Computed values

With hybrid DFT (HSE06), we obtain for Cd at the Hf position in monoclinic hafnium oxide (space group #14) (charge -1, spin 1/2, about C1 symmetry) (remark: this charge is never the stable one) a total spin population on the Cd atoms of 0.02 electrons, a total spin population on the Hf atoms of -0.03 electrons and a total spin population on the O atoms of 1.01 electrons.
With DD-PBE0 on HSE06 geometries, we obtain for a pair made of Cd at the Ga position and a P vacancy defect in gallium phosphide (charge +1, spin 1/2, about Cs symmetry) (remark: this charge is never the stable one) a total spin population on the Cd atoms of 0.13 electrons, a total spin population on the Ga atoms of 0.61 electrons and a total spin population on the P atoms of 0.27 electrons.